DFT results

Formula, Symmetry, Case, Method, Remark, Result
Ba2 Cu1 Pt3 Sn4, #115, external pressure of 1.5 GPa, LDA, -, density of electronic states g(E) within roughly 0.2 eV on either side of the Fermi level 0.511 states/eV per atom
Cd2 Mg1 S1 Se2, #44, -, r2SCAN, -, bulk modulus B 54 GPa
ordered Ge0.4Si0.6, #74, -, PBEsol, -, volume per atom 21.0 Å³ per atom
Bi3 In4 Sb1 Sn4, #215, -, AM05, -, ΔE_f 0.10 eV atom⁻¹
Se3 Te2, #9, "+3.6% biaxial strain in (001), no Poisson relaxation", rev-vdW-DF2, -, harmonic mean of the directional hole effective masses 0.807 m₀; strain energy 3.977 meV atom⁻¹; average in-plane stress (σ_xx + σ_yy)/2 (tensile > 0) 0.507 GPa
Li2 Nb1 S4 V1, #187, -, HSE06, -, calculated bandgap 0.56 eV
B2 PdAl, Pm-3m, "+1.6% biaxial strain in the (001) plane, other dimensions held", GW (G0W0 from PBEsol), -, density of electronic states g(E) within roughly 0.2 eV on either side of the Fermi level 0.328 states/eV per atom; Fermi velocity averaged over the Fermi surface 10.14 10⁵ m/s
Mo2 Nb4 Ta3, #164, external pressure of 2 GPa, r²SCAN+SOC, -, calculated bandgap 0.00 eV
Ge1 Ni3 Pd2 Si3, #38, [010]–[100] shear strain: +3.6%, LAK, -, density of electronic states g(E) within roughly 0.2 eV on either side of the Fermi level 0.334 states/eV per atom
TaCoIrAl5, P2, Pmm2 order, PBEsol, -, calculated bandgap 0.00 eV
Cs1 H1 Se1, #11, -, vdW-DF2, -, volume per atom 35.8 Å³ per atom
Mn1 Na2 S2, #72, -, PBEsol, not the ground state, average electron effective mass 1.95 m₀